Simulation summary

crystal & symmetry & functional & remark & mixing energy relative to HfB2 and HfC2 in the P6/mmm structure [meV per atom] \\
\hline
HfBC & P-6m2 & DFT-r2SCAN & doubtful: the cell and its end members may not have kept one structure & 167.2 \\